triclinic AgCu3Ga4Te8 (space group P1) | HSE06 | valence band complexity factor Nv*K* from HSE06: 1.2 | hole mass mh along the lowest-mass direction with the HSE06 hybrid functional: 0.36 m₀ | HSE06 hole effective mass along the heaviest direction: 0.43 m₀ | minimum vertical separation between the two highest valence bands near the VBM (HSE06): 0.03 eV | assured hole complexity factor calculated with the HSE06 hybrid functional: 1.2 | assured hole density-of-states effective mass (HSE06): 0.44 m₀
Ag2CdGeS4 (space group Pc) | HSE06 | valence band complexity factor Nv*K* from HSE06: 1.6 | hole mass mh along the lowest-mass direction with the HSE06 hybrid functional: 1.13 m₀ | HSE06 hole effective mass along the heaviest direction: 1.67 m₀ | minimum vertical separation between the two highest valence bands near the VBM (HSE06): 0.01 eV | assured hole complexity factor calculated with the HSE06 hybrid functional: 1.6 | assured hole density-of-states effective mass (HSE06): 1.93 m₀
tetragonal Zn3BeSe4 (space group I-42m) | HSE06 | valence band complexity factor Nv*K* from HSE06: 1.1 | hole mass mh along the lowest-mass direction with the HSE06 hybrid functional: 0.67 m₀ | HSE06 hole effective mass along the heaviest direction: 0.68 m₀ | minimum vertical separation between the two highest valence bands near the VBM (HSE06): 0.03 eV | assured hole complexity factor calculated with the HSE06 hybrid functional: 1.1 | assured hole density-of-states effective mass (HSE06): 0.73 m₀
monoclinic HgCd2Te3 (space group Cc) | HSE06 | valence band complexity factor Nv*K* from HSE06: 1.8 | hole mass mh along the lowest-mass direction with the HSE06 hybrid functional: 0.47 m₀ | HSE06 hole effective mass along the heaviest direction: 0.48 m₀ | minimum vertical separation between the two highest valence bands near the VBM (HSE06): 0.00 eV | assured hole complexity factor calculated with the HSE06 hybrid functional: 1.8 | assured hole density-of-states effective mass (HSE06): 0.71 m₀
cubic In7AlAs8 (space group F-43m) | HSE06 | valence band complexity factor Nv*K* from HSE06: 1.9 | hole mass mh along the lowest-mass direction with the HSE06 hybrid functional: 0.48 m₀ | HSE06 hole effective mass along the heaviest direction: 0.48 m₀ | minimum vertical separation between the two highest valence bands near the VBM (HSE06): 0.00 eV | assured hole complexity factor calculated with the HSE06 hybrid functional: 1.9 | assured hole density-of-states effective mass (HSE06): 0.74 m₀
sulvanite-type Cu3TaSe4 (space group P-43m) | HSE06 | valence band complexity factor Nv*K* from HSE06: 2.0 | hole mass mh along the lowest-mass direction with the HSE06 hybrid functional: 0.73 m₀ | HSE06 hole effective mass along the heaviest direction: 0.73 m₀ | minimum vertical separation between the two highest valence bands near the VBM (HSE06): 0.00 eV | assured hole complexity factor calculated with the HSE06 hybrid functional: 2.0 | assured hole density-of-states effective mass (HSE06): 1.18 m₀
SrCaGe (space group Pnma) | HSE06 | valence band complexity factor Nv*K* from HSE06: 4.1 | hole mass mh along the lowest-mass direction with the HSE06 hybrid functional: 0.25 m₀ | HSE06 hole effective mass along the heaviest direction: 3.91 m₀ | minimum vertical separation between the two highest valence bands near the VBM (HSE06): 0.08 eV | assured hole complexity factor calculated with the HSE06 hybrid functional: 4.1 | assured hole density-of-states effective mass (HSE06): 1.27 m₀
tetragonal CuGa2AsS2 (space group I-4m2) | HSE06 | valence band complexity factor Nv*K* from HSE06: 1.2 | hole mass mh along the lowest-mass direction with the HSE06 hybrid functional: 0.62 m₀ | HSE06 hole effective mass along the heaviest direction: 0.78 m₀ | minimum vertical separation between the two highest valence bands near the VBM (HSE06): 0.03 eV | assured hole complexity factor calculated with the HSE06 hybrid functional: 1.2 | assured hole density-of-states effective mass (HSE06): 0.77 m₀
monoclinic Ag2ZnSnTeSe3 (space group Cm) | HSE06 | valence band complexity factor Nv*K* from HSE06: 1.4 | hole mass mh along the lowest-mass direction with the HSE06 hybrid functional: 0.17 m₀ | HSE06 hole effective mass along the heaviest direction: 2.71 m₀ | minimum vertical separation between the two highest valence bands near the VBM (HSE06): 0.19 eV | assured hole complexity factor calculated with the HSE06 hybrid functional: 1.4 | assured hole density-of-states effective mass (HSE06): 0.49 m₀
galena (PbS) (space group Fm-3m) | HSE06 | valence band complexity factor Nv*K* from HSE06: 3.6 | hole mass mh along the lowest-mass direction with the HSE06 hybrid functional: 0.10 m₀ | HSE06 hole effective mass along the heaviest direction: 0.10 m₀ | minimum vertical separation between the two highest valence bands near the VBM (HSE06): 2.05 eV | assured hole complexity factor calculated with the HSE06 hybrid functional: 3.6 | assured hole density-of-states effective mass (HSE06): 0.24 m₀
monoclinic Cu2Ga2Te3Se (space group C2) | HSE06 | valence band complexity factor Nv*K* from HSE06: 1.3 | hole mass mh along the lowest-mass direction with the HSE06 hybrid functional: 0.42 m₀ | HSE06 hole effective mass along the heaviest direction: 0.47 m₀ | minimum vertical separation between the two highest valence bands near the VBM (HSE06): 0.03 eV | assured hole complexity factor calculated with the HSE06 hybrid functional: 1.3 | assured hole density-of-states effective mass (HSE06): 0.53 m₀
tetragonal Cd2GeSiP4 (space group I-4) | HSE06 | valence band complexity factor Nv*K* from HSE06: 1.0 | hole mass mh along the lowest-mass direction with the HSE06 hybrid functional: 0.30 m₀ | HSE06 hole effective mass along the heaviest direction: 0.53 m₀ | minimum vertical separation between the two highest valence bands near the VBM (HSE06): 0.16 eV | assured hole complexity factor calculated with the HSE06 hybrid functional: 1.0 | assured hole density-of-states effective mass (HSE06): 0.43 m₀